Simulation summary

Crystal, Space group, System, Functional, Result, measured
Fe3Ni5, Pm, -, EAM (force field), lowest zone-center optical phonon frequency (negative if imaginary) 86.14 cm⁻¹, -
WSe2, -, "sheet, using the WS2 cell parameters", revPBE, lowest zone-center optical phonon frequency (negative if imaginary) 169.9 cm⁻¹, -
3C-SiC, -, +3% biaxial strain parallel to (110), DFT-PBEsol, lowest zone-center optical phonon frequency (negative if imaginary) 716.4 cm⁻¹; average electronic part of the relative permittivity 7.249; direction-averaged n(0) 2.692, "unstrained SiC (3C, F-43m): electronic permittivity = 6.52 (300 K), refractive index = 2.64 (at 620 nm, 293 K)"
Al3InGaN5, R3m, -, SevenNet-l3i5 (machine-learned potential), lowest zone-center optical phonon frequency (negative if imaginary) 79.24 cm⁻¹, -
La3YC, Pm-3m, -, PET-MAD-S 1.6 (machine-learned potential), lowest zone-center optical phonon frequency (negative if imaginary) 62.15 cm⁻¹, -
GeSb2Te4, -, sheet, PW91, lowest zone-center optical phonon frequency (negative if imaginary) -41.91 cm⁻¹, -
CoAgAl2, P4/mmm, +1% uniaxial deformation along [001], DFT-PBEsol, lowest zone-center optical phonon frequency (negative if imaginary) 87.97 cm⁻¹, -
InGaTe3, P6_3/mmc, -, DFT-PBE, lowest zone-center optical phonon frequency (negative if imaginary) -97.22 cm⁻¹, -
FeTi2Te3Se, Cm, -, PET-OMat-S (machine-learned potential), lowest zone-center optical phonon frequency (negative if imaginary) 67.18 cm⁻¹, -
AlN, -, using the NbN cell parameters, DFT-r2SCAN, lowest zone-center optical phonon frequency (negative if imaginary) 59.54 cm⁻¹, -
ordered Sn0.25Si0.75, P-4m2, -, GFN1-xTB (tight binding), lowest zone-center optical phonon frequency (negative if imaginary) 73.39 cm⁻¹, -
ScLaBiAlO6, R3, -, DFT-PBE, lowest zone-center optical phonon frequency (negative if imaginary) 82.40 cm⁻¹, -